{"formula": "In4S2Se3", "sg": "C2/m", "xc": "MACE-MPA-0 (machine-learned potential)", "formation energy [eV atom⁻¹]": -0.49}